Computed values

La₂PbTe [P4/mmm] was studied in r2SCAN+rVV10, where its volume equals 34.9 Å³ per atom.

Ti3VW [P-1] was studied in r2SCAN meta-GGA, where its mean atoms-in-molecules (AIM) basin volume for Ti equals 13.2 Å^3, its mean atoms-in-molecules (AIM) basin volume for V equals 16.7 Å^3 and its mean atoms-in-molecules (AIM) basin volume for W equals 24.7 Å^3.

Within HSE06 hybrid DFT, ordered Cd₀.₅Zn₀.₅O [R3m] is found to have a theoretical direct gap Eg^dir of 1.41 eV and a theoretical band gap with SOC of 1.40 eV.

Ba₃PoSe₂ [P3̄m1] was studied in r2SCAN+rVV10, where its m* of holes parallel to the (001) plane equals 0.81 mₑ and its hole effective mass along the c axis equals 2.5 mₑ.

Ba₂HfF₈ [Cm] was studied in r2SCAN meta-GGA, where its compression modulus equals 54 GPa.

Within r2SCAN meta-GGA, MnCo₅Ga₄ [P4/mmm] is found to have an interband part of Im ε(ω) at a photon energy of 3 eV of 14 and an interband part of Im ε(ω) at a photon energy of 5 eV of 10.

Within r2SCAN meta-GGA, Zr₅Ru₄Cu [P4/mmm] is found to have a formation energy from the elements of -0.59 eV atom⁻¹.

Within r2SCAN+rVV10, La₆PtSe₅ [C2/m] is found to have a dip position in the reflection spectrum of 560 nm and a reflectance R(λ_dip) of 13 %.